Simulation summary

Within PBEsol, H diffusion along the Σ3 (112)[1-10] symmetric tilt grain boundary in fcc Rh (remark: the same calculation in r2SCAN missed its lab check) is found to have an energy change on segregation from the lowest-energy site in bulk Rh (negative if energetically favourable) of -0.25 eV.